Simulation summary

Task: estimate the DFT (r2SCAN) result for 6H-strontium manganese trioxide.
Answer: D_calc 5.59 g cm⁻³, energy relative to the most stable decomposition products 6 meV atom⁻¹ and energy of cohesion 5.33 eV/atom

Q: What does DFT (r2SCAN) give for magnesium orthovanadate in #64?
A: The D_calc is 3.52 g cm⁻³, the energy relative to the most stable decomposition products is -28 meV atom⁻¹ and the energy of cohesion is 5.70 eV/atom.
Measurements on it find a density of 3.473 g/cm³ (orthorhombic, calculated from X-ray cell).

Task: estimate the DFT (r2SCAN) result for MgTi4Co5 in P4/mmm.
Answer: D_calc 6.30 g cm⁻³, energy relative to the most stable decomposition products 11 meV atom⁻¹, energy of cohesion 4.73 eV/atom and density of states at the Fermi level 0.45 per eV per atom

Q: What does r2SCAN+D4 give for Nb3Sb2Te5 in #217?
A: The D_calc is 8.05 g cm⁻³ and the energy relative to the most stable decomposition products is -14 meV atom⁻¹.

Q: What does DFT (r2SCAN) give for CaMgB2O5 in #14?
A: The D_calc is 3.01 g cm⁻³, the energy relative to the most stable decomposition products is -8 meV atom⁻¹ and the energy of cohesion is 6.34 eV/atom.

Q: What does DFT (r2SCAN) give for CaMn2Ge2 in #139?
A: The D_calc is 5.19 g cm⁻³, the energy relative to the most stable decomposition products is -75 meV atom⁻¹, the energy of cohesion is 3.78 eV/atom and the density of states at the Fermi level is 0.25 per eV per atom.

Q: What does DFT (r2SCAN) give for sodium tetrahydridoborate in #62?
A: The D_calc is 1.18 g cm⁻³, the energy relative to the most stable decomposition products is -82 meV atom⁻¹ and the energy of cohesion is 3.15 eV/atom.
When NaBH4 (cubic, Fm-3m) is measured, the density is 1.074 g/cm³ (293 K).

Task: estimate the DFT (r2SCAN) result for Y3Rh2Cu in #164.
Answer: D_calc 7.35 g cm⁻³, energy relative to the most stable decomposition products 17 meV atom⁻¹, energy of cohesion 5.19 eV/atom and density of states at the Fermi level 0.47 per eV per atom

Q: What does r2SCAN+rVV10 give for Au2SnSeS2 in #36?
A: The D_calc is 7.08 g cm⁻³, the energy relative to the most stable decomposition products is 100 meV atom⁻¹ and the energy of cohesion is 3.51 eV/atom.

Q: What does DFT (r2SCAN) give for TiMoN2 in #194?
A: The D_calc is 7.33 g cm⁻³, the energy relative to the most stable decomposition products is 202 meV atom⁻¹, the energy of cohesion is 6.01 eV/atom and the density of states at the Fermi level is 0.69 per eV per atom.

Q: What does DFT (r2SCAN) give for V3GaC in #63?
A: The D_calc is 6.49 g cm⁻³, the energy relative to the most stable decomposition products is 15 meV atom⁻¹, the energy of cohesion is 5.38 eV/atom and the density of states at the Fermi level is 0.54 per eV per atom.

Q: What does DFT (r2SCAN) give for CaLaMgSbO6 in #7 (NM calculation)?
A: The D_calc is 5.68 g cm⁻³ and the energy of cohesion is 5.58 eV/atom.

Q: What does r2SCAN+U give for CaV3O7 in #62?
A: The D_calc is 3.53 g cm⁻³.

Task: estimate the DFT (r2SCAN) result for ZnAs in Pbca.
Answer: D_calc 6.00 g cm⁻³, energy relative to the most stable decomposition products 23 meV atom⁻¹ and energy of cohesion 2.37 eV/atom

Task: estimate the DFT (r2SCAN) result for Th5AsS4 in Immm.
Answer: D_calc 9.36 g cm⁻³, energy relative to the most stable decomposition products 9 meV atom⁻¹, energy of cohesion 6.38 eV/atom and density of states at the Fermi level 0.62 per eV per atom

Q: What does DFT (r2SCAN) give for Ti4WC4 in #87?
A: The D_calc is 7.00 g cm⁻³, the energy relative to the most stable decomposition products is 74 meV atom⁻¹, the energy of cohesion is 7.15 eV/atom and the density of states at the Fermi level is 0.38 per eV per atom.

Q: What does DFT (r2SCAN) give for Co2FeSi in #225?
A: The D_calc is 7.63 g cm⁻³, the energy relative to the most stable decomposition products is -54 meV atom⁻¹, the energy of cohesion is 5.11 eV/atom and the density of states at the Fermi level is 0.17 per eV per atom.

Task: estimate the r2SCAN+U result for cobalt(IV) oxide in #12.
Answer: D_calc 4.81 g cm⁻³ and energy relative to the most stable decomposition products 159 meV atom⁻¹

Q: What does DFT (r2SCAN) give for tribarium dinitride in #167?
A: The D_calc is 5.52 g cm⁻³, the energy relative to the most stable decomposition products is 128 meV atom⁻¹ and the energy of cohesion is 3.64 eV/atom.
Experiment gives Ba3N2 (phase not stated) a density of 4.783 g/cm³ (298 K).

Q: What does DFT (r2SCAN) give for La2Rh5B4 in Fmmm?
A: The D_calc is 8.85 g cm⁻³, the energy relative to the most stable decomposition products is -18 meV atom⁻¹, the energy of cohesion is 6.20 eV/atom and the density of states at the Fermi level is 0.34 per eV per atom.

Task: estimate the DFT (r2SCAN) result for Li6MgGa2 in #166.
Answer: D_calc 2.31 g cm⁻³, energy relative to the most stable decomposition products 25 meV atom⁻¹, energy of cohesion 2.07 eV/atom and density of states at the Fermi level 0.27 per eV per atom

Task: estimate the DFT (r2SCAN) result for CaNi4In6 in #187.
Answer: D_calc 7.80 g cm⁻³, energy relative to the most stable decomposition products 98 meV atom⁻¹, energy of cohesion 3.41 eV/atom and density of states at the Fermi level 0.38 per eV per atom

Task: estimate the DFT (r2SCAN) result for Mn3Ir5 in #65.
Answer: D_calc 16.97 g cm⁻³, energy relative to the most stable decomposition products 37 meV atom⁻¹, energy of cohesion 5.99 eV/atom and density of states at the Fermi level 0.77 per eV per atom

Task: estimate the DFT (r2SCAN) result for forsterite (dimagnesium silicate) in #62.
Answer: D_calc 3.23 g cm⁻³, energy relative to the most stable decomposition products -28 meV atom⁻¹ and energy of cohesion 5.86 eV/atom
Experiment gives it a density of 3.21 g/cm³ (forsterite, given as specific gravity).